DFT results

According to r2SCAN+rVV10, AsAuSr2 (Fm-3m) has a shear modulus of 30 GPa and an elastic modulus (E) of 75 GPa.
At the r2SCAN+D4 level, the (0001) facet of S6Sc2Ta (P-31m) shows a surface formation energy of 0.2 J/m2.